Calculated properties

amorphous InGaZnO4, Ga atom (bonded to 5 O; 3.88 Å from the defect) at an O vacancy (charge 0; the missing O was bonded to 3 In and 1 Zn; nearest metals In at 1.3 Å, In at 2.1 Å, Zn at 2.2 Å, In at 2.9 Å and Ga at 3.0 Å) | r2SCAN (remark: not checked against measurements; a learned potential made the glass; with the core hole its sign may differ) | initial-state Ga 1s binding energy relative to the average for gallium in the defect-free film: 0.16 eV | Ga 1s binding energy shift without final-state effects, relative to the same atom in the absence of the defect: 0.04 eV